r2SCAN+U predicts that monoclinic BeTi2O4 (space group P21/c, No. 14) has a total magnetic moment per atom of 0.14 μB per atom.
DFT-r2SCAN predicts that rhombohedral Ta2VC2 (space group R-3m, No. 166) has a formation energy from the elements of -0.62 eV atom⁻¹.
DFT-r2SCAN gives Ti8Si (space group Cmmm) a density of 4.48 g cm⁻³, a decomposition energy (negative if stable) of 36 meV/atom, a crystal binding energy relative to isolated atoms of 4.88 eV atom⁻¹ and a total DOS at the Fermi energy of 0.51 per eV per atom.
r2SCAN+rVV10 gives trigonal FeIn2Te4 (space group P-3m1, No. 164) a bulk modulus B_0 of 28 GPa.